Formula; Theory; Shortest adsorbate-surface Mo-Mo bond length [Å]; Nearest-neighbour C_ads–Mo_surf distance [Å]; Nearest-neighbour H_ads–Mo_surf distance [Å]; Intra-adsorbate Mo–C bond length [Å]; Intra-adsorbate Mo–O bond length [Å]; Intra-adsorbate C–O bond length [Å]
MoH(CO) adsorbed on the Mo (110) facet; rev-vdW-DF2; 2.38; 2.06; 1.97; 2.31; 2.10; 1.28